When a niobium–fluorine defect pair (Nb_Zr–F_i) in monoclinic ZrO2 [P2_1/c] (charge -2, spin 1, about C1 symmetry, nucleus: F with 3 Zr at 2.20 to 2.40 Å and 5 O at 2.30 to 2.53 Å, part of the defect, 3.28 Å from the atom with the most spin) is calculated with PBEsol on HSE06 geometries (remark: in a test radical the isotropic part was over 25% off the all-electron value), the ¹⁹F isotropic hyperfine interaction A_iso is 3.35 MHz and the anisotropic hf coupling A_aniso of ¹⁹F (A∥ = A_iso + 2A_aniso) is 2.50 MHz.
When a fluorine–nitrogen defect pair (F_O–N_O) in HfO2 [Pca2_1] (charge +1, spin 1/2, on the O site with 3 Hf at a mean 2.10 Å and the O site with 3 Hf at a mean 2.10 Å, about C1 symmetry, nucleus: F with 3 Hf at 2.13 to 2.34 Å, part of the defect, 2.86 Å from the atom with the most spin) is calculated with r²SCAN on HSE06 geometries (remark: the electron may be partly the host's own; in a test radical the isotropic part was over 25% off the all-electron value), the ¹⁹F isotropic hyperfine interaction A_iso is -8.97 MHz and the anisotropic hf coupling A_aniso of ¹⁹F (A∥ = A_iso + 2A_aniso) is 1.56 MHz.
When an aluminum–fluorine defect pair (Al_Si–F_C) in 4H-SiC (4H polytype, charge +1, spin 1/2, on the hexagonal site of Si and the quasi-cubic site of C, about Cs symmetry, nucleus: F with 1 Si at 1.77 Å and 1 Al at 1.95 Å, part of the defect, 2.48 Å from the atom with the most spin) is calculated with DD-PBE0 on HSE06 geometries (remark: this charge is never the stable one), the ¹⁹F isotropic hyperfine interaction A_iso is 1659 MHz, the anisotropic hf coupling A_aniso of ¹⁹F (A∥ = A_iso + 2A_aniso) is 64.3 MHz and the Voronoi spin population of the atom is 0.120 electrons.
We ran DD-PBE0 on HSE06 geometries on a fluorine–gallium defect pair (F_O–Ga_Hf) in ZrHfO4 [Pc] (polar orthorhombic phase, Hf and Zr in alternate (001) planes, charge -1, spin 1/2, on the O site with 2 Hf and 1 Zr at a mean 2.11 Å, about C1 symmetry, nucleus: F with 1 Hf at 2.07 Å and 1 Zr at 2.20 Å, part of the defect, 2.54 Å from the atom with the most spin) (remark: this charge is never the stable one) and found that its ¹⁹F isotropic hyperfine interaction A_iso is 295 MHz, its anisotropic hf coupling A_aniso of ¹⁹F (A∥ = A_iso + 2A_aniso) is 28.9 MHz and its Voronoi spin population of the atom is 0.038 electrons.
We ran DFT-HSE06 on a fluorine–silicon defect pair (F_O–Si_Ge) in α-quartz GeO2 (charge 0, spin 1/2, about C1 symmetry, nucleus: F with 1 Si at 1.60 Å, part of the defect, 2.54 Å from the atom with the most spin) (remark: this charge is never the stable one; in a test radical the isotropic part was over 25% off the all-electron value) and found that its ¹⁹F isotropic hyperfine interaction A_iso is 645 MHz and its anisotropic hf coupling A_aniso of ¹⁹F (A∥ = A_iso + 2A_aniso) is 87.2 MHz.
We ran PBEsol on HSE06 geometries on F on O's site next to a vacancy of La in hexagonal La2O3 [P-3m1] (charge -3, spin 1/2, on the O site with 4 La at a mean 2.39 Å, about Cs symmetry, nucleus: F with 3 La at 2.48 to 2.49 Å, part of the defect, 2.48 Å from the atom with the most spin) (remark: in a test radical the isotropic part was over 25% off the all-electron value) and found that its ¹⁹F isotropic hyperfine interaction A_iso is 6.15 MHz and its anisotropic hf coupling A_aniso of ¹⁹F (A∥ = A_iso + 2A_aniso) is 21.2 MHz.
We ran DD-PBE0 on HSE06 geometries on F on O's site next to Hf on Al's site in α-Al2O3 [R-3c] (charge +1, spin 1/2, about C1 symmetry, nucleus: F with 2 Al at 1.77 to 1.96 Å and 1 Hf at 2.10 Å, part of the defect, 2.1 Å from the atom with the most spin) and found that its ¹⁹F isotropic hyperfine interaction A_iso is 307 MHz, its anisotropic hf coupling A_aniso of ¹⁹F (A∥ = A_iso + 2A_aniso) is 80.0 MHz and its Voronoi spin population of the atom is 0.099 electrons.